DFT results

When FeCoB2 (space group P2_1/m) (+4.5% [001] uniaxial strain, lateral dimensions fixed) is calculated with PBE, the total magnetic moment per atom is 0.29 μB per atom.